First-principles data

Ac2GaN3 in C2/c | r2SCAN+rVV10 | shear modulus: 63 GPa | Young's modulus: 162 GPa
discandium carbide in R-3m, no. 166 | r2SCAN+D4 | shear modulus: 50 GPa | Young's modulus: 126 GPa
Y2Os2O7 in Fd-3m, no. 227 | r²SCAN | shear modulus: 92 GPa | Young's modulus: 242 GPa
Hf7TeO16 in Pc, no. 7 | r²SCAN | shear modulus: 92 GPa | Young's modulus: 237 GPa